Simulation summary

dimerized Si(100) (2×1) fully covered by OH/H pairs, one per dimer, with the OH groups in line along one side of the row, B atom (bonded to 3 C, and to O of the surface) of intact adsorbed BMe3, surface coverage 0.85 nm⁻²
functional: r2SCAN ΔSCF on r2SCAN+rVV10 geometries
remark: not checked against measurements; the surface is metastable, as it has a lower form
core-level B 1s binding-energy shift (relative to B bonded to 3 C in gaseous BMe3): -2.42 eV
initial-state part of the B 1s shift (relative to B bonded to 3 C in gaseous BMe3): -0.54 eV
final-state (screening) part of the B 1s shift (relative to B bonded to 3 C in gaseous BMe3): -1.88 eV

fluorinated monoclinic HfO2(-111) surface (18.3 F/nm²), B atom (bonded to 3 F, and to F of the surface) of intact adsorbed BF3, surface coverage 0.76 nm⁻²
functional: r2SCAN ΔSCF on r2SCAN+rVV10 geometries
remark: not checked against measurements; the surface is metastable, as it has a lower form; a bond of the surface opens
B 1s chemical shift referenced to the boron atom bonded to 3 F in the free BF3 molecule: -1.35 eV
B 1s binding-energy shift excluding final-state relaxation, relative to B coordinated to 3 F in gaseous BF3: 0.53 eV
screening term in ΔEB(B 1s) relative to B bound to 3 F in BF3(g): -1.88 eV